Calculated properties

Compound & Case & Theory & Remark & Result \\
\hline
a-InGaZnO4 at a low density of 5.24 g/cm³ & In atom (with a share of the trapped electrons; neighbours O at 2.08, 2.12 and 2.15 Å; nearest metal In at 2.96 Å; 5.43 Å from the defect) at interstitial H (charge -1; as a hydroxyl; nearest metals Ga at 2.5 Å, In at 2.6 Å, Zn at 2.8 Å, In at 3.0 Å and In at 3.1 Å) & r²SCAN & a learned potential made the glass; metals trap two of the electrons, and in HSE06 such forms are almost never as stable as charge +1 & increase in s-electron count within the atomic sphere relative to the same atom without the defect 0.12 \\
SiOCH model surface of methylated a-SiO2 (2.8 Si-CH3/nm², 1.4 OH/nm²) & reaction OH* + PhPO3H2 → C6H6O3P* + H2O (PhPO3H2 = phenylphosphonic acid), A = 1.45 nm² per cell & ωB97M-V//r2SCAN+rVV10 & not checked against measurements; one patch of a glass that a learned potential made; the slab may have a lower form & energy of the separated products relative to the separated reactants -0.64 eV \\
BH2OC(CH3)(CHC(CH3)(O)) adsorbed on the Ru (10-11) facet & - & detailed balance with unit sticking on r2SCAN+rVV10//rev-vdW-DF2 & the same calculation in rev-vdW-DF2 missed its lab check on binding energies; some starts fell apart, so it may be short-lived & log10 of the desorption rate constant in s⁻¹ at 200 °C -18.7; log10 of the desorption rate constant in s⁻¹ at 300 °C -12.2; log10 of the desorption rate constant in s⁻¹ at 400 °C -7.6 \\